DFT results

Within hybrid DFT (HSE06), La2AuGe [Fm-3m] is found to have a density of states within about 0.2 eV of the Fermi level of 0.965 states/eV per atom, a mean Fermi velocity of 2.750 10⁵ m/s, a shear modulus (Hill average) of 19.11 GPa, a Young's modulus (Hill average) of 52.22 GPa, an elastic constant C11 of 94.50 GPa and an elastic constant C12 of 50.29 GPa.

Within MS2, CoSn$_{2}$ [I4/mcm, #140] (uniaxial [110] strain of +3%) is found to have a density of states within about 0.2 eV of the Fermi level of 0.421 states/eV per atom.

Within DFT-LDA, CoSb$_{2}$ [I4/mcm, #140] is found to have a density of states within about 0.2 eV of the Fermi level of 0.854 states/eV per atom.

Within MS2, CuIn$_{2}$SnBi [P3m1, #156] is found to have a density of states within about 0.2 eV of the Fermi level of 0.529 states/eV per atom.

Within LDA (VWN), Ba$_{2}$Pt [R$\bar{3}$m, #166] is found to have a density of states within about 0.2 eV of the Fermi level of 0.546 states/eV per atom and a mean Fermi velocity of 4.367 10⁵ m/s.

Within DFT (r2SCAN), Cu$_{3}$In [P6$_{3}$/mmc, #194] is found to have a density of states within about 0.2 eV of the Fermi level of 0.296 states/eV per atom.

TiMo$_{2}$Se$_{6}$ [P3m1, #156] (-1% isotropic strain within the (0001) plane) was studied in DFT-LDA, where its density of states within about 0.2 eV of the Fermi level equals 0.169 states/eV per atom, its energy relative to the unstrained cell equals 2.568 meV/atom and its mean in-plane stress, positive in tension equals -2.074 GPa.

Pt$_{3}$Ag$_{5}$ [R$\bar{3}$m, #166] was studied in LAK (remark: doubtful), where its density of states within about 0.2 eV of the Fermi level equals 0.336 states/eV per atom.